compound	functional	band offset VBM(SrNb<sub>2</sub>O<sub>6</sub>) − VBM(BaCl<sub>2</sub>) [eV]	band offset CBM(SrNb<sub>2</sub>O<sub>6</sub>) − CBM(BaCl<sub>2</sub>) [eV]
SrNb<sub>2</sub>O<sub>6</sub>(010)/BaCl<sub>2</sub>(101) stack	r²SCAN+rVV10 with HSE06 band edges	0.300	-1.44